{"compound": "Hf₂ZrTi₂S₁₀ (hafnium zirconium titanium sulfide)", "space_group": "C2", "system": "freestanding sheet, N = 2 layers", "method": "PBE+D3(BJ)", "computed Eg^dir [eV]": 0.907}
{"compound": "NaLiC2", "space_group": "C2", "system": "neutral C vacancy (site 3 of 3), 24-atom cell, from the pure elements", "method": "rev-vdW-DF2", "remark": "doubtful: it includes the strain energy of another functional's geometry", "defect formation enthalpy ΔHf [eV]": 3.54}
{"compound": "WVO₄ (tungsten vanadium oxide)", "space_group": "P2₁", "method": "vdW-DF2", "formation energy per atom [eV atom⁻¹]": -2.58}
{"compound": "B2 AlNi", "system": "Ga replacing Al (Ga_Al), 1 out of 16", "method": "r2SCAN", "lattice parameter along the a axis [Å]": 2.863, "average nearest-neighbor distance at the 8-coordinate dopant site [Å]": 2.483, "ΔV_atom/V_atom [%]": 0.128}